Simulation summary

Compound; Theory; Result
Pt2Si/O-terminated diamond(110) stack; r2SCAN; γ_int 0.75 J m⁻²
P63mc MoN(11-20) on Pcca BiGaO3(010); r2SCAN+rVV10; "shortest nearest-neighbour distance across the interface 1.73 angstrom; potential step due to the interface dipole 1.05 eV"